hexagonal MnRhAs (P-62m) was studied in DFT (r2SCAN), where its ΔH_f equals -0.52 eV per atom.
tetragonal ScHf4TaGe4 (P4/m) was studied in DFT (r2SCAN), where its ΔH_f equals -0.72 eV per atom.
Within r2SCAN+rVV10, Nb4N5 (I4/m) is found to have a ΔH_f of -1.31 eV per atom.
monoclinic Zn3TeSe2 (Cc) was studied in hybrid DFT (HSE06), where its ΔH_f equals -0.78 eV per atom.
trigonal Sc3Sb2Se (P-3m1) was studied in DFT (r2SCAN), where its ΔH_f equals -1.34 eV per atom.
Within DFT (r2SCAN), RbTlO2 (R-3m) is found to have a ΔH_f of -1.12 eV per atom.
Within DFT (r2SCAN), triclinic ZrGe4O10 (P-1) is found to have a ΔH_f of -2.13 eV per atom.
matlockite-type BaBrF was studied in DFT (r2SCAN), where its ΔH_f equals -3.44 eV per atom.
Within r2SCAN+rVV10, NaSrZn3Si (Fmmm) is found to have a ΔH_f of -0.11 eV per atom.
monoclinic Zn2Sn3O8 (C2/m) was studied in DFT (r2SCAN), where its ΔH_f equals -1.71 eV per atom.
orthorhombic TiNb2C (Cmmm) was studied in DFT (r2SCAN), where its ΔH_f equals -0.36 eV per atom.
Within DFT (r2SCAN), orthorhombic Tm3Ni2Ga9 (Immm) is found to have a ΔH_f of -0.60 eV per atom.
Within r2SCAN+rVV10, orthorhombic Hg5Pb (Pmmn) is found to have a ΔH_f of 0.01 eV per atom.
hexagonal CsCa(CO3)F (P-62m) was studied in DFT (r2SCAN), where its ΔH_f equals -2.62 eV per atom.
Within r2SCAN+rVV10, tetragonal Cd3ZnSe4 (I-42m) is found to have a ΔH_f of -0.75 eV per atom.
orthorhombic Nd2(CN2)NCl (Cmmm) was studied in r2SCAN+rVV10, where its ΔH_f equals -1.57 eV per atom.
Within hybrid DFT (HSE06), orthorhombic TiSn8GeO20 (Cmm2) is found to have a ΔH_f of -1.82 eV per atom.
Within hybrid DFT (HSE06), rhombohedral Nd2Ga2Se (R-3m) is found to have a ΔH_f of -1.38 eV per atom.
orthorhombic Pd5In2 (Ibam) was studied in DFT (r2SCAN), where its ΔH_f equals -0.48 eV per atom.
Within r2SCAN0, alpha′H-Ca2SiO4 (Pnma) is found to have a ΔH_f of -3.33 eV per atom. Experiment gives Ca2SiO4 (Pnma) a formation enthalpy of -2253 kJ/mol (γ, 298 K).
Within r2SCAN+rVV10, tetragonal Sc2SnO2 (I4/mmm) is found to have a ΔH_f of -2.73 eV per atom.
trigonal NaAsTeO6 (P-31c) was studied in DFT (r2SCAN), where its ΔH_f equals -1.38 eV per atom.
Within DFT (r2SCAN), orthorhombic perovskite ErAlO3 is found to have a ΔH_f of -3.69 eV per atom.
Within r2SCAN+rVV10, monoclinic SrMg2Ga2N4 (Cm) is found to have a ΔH_f of -0.88 eV per atom.